O interstitial at the asymmetric Σ75 (3 -4 0)/(2 -11 10) GB (θ = 52.2°) in CsCl-structured RuAl, ML-potential energy ranking 90 of 127 (1 = lowest energy), solute loading 0.75 atoms per nm²
functional: PBEsol
remark: not checked against measurements
energy change on segregation from the most stable site in bulk RuAl (negative for binding): 0.12 eV